According to the study of doping limits (r2SCAN+rVV10, against HSE06's band edges), monoclinic Cd₄GeSe₆ (space group Cc, no. 9) has a CBM energy minus n-type Fermi-level pinning energy of -0.23 eV and a VBM-referenced Fermi energy at the hole-doping limit of 0.39 eV.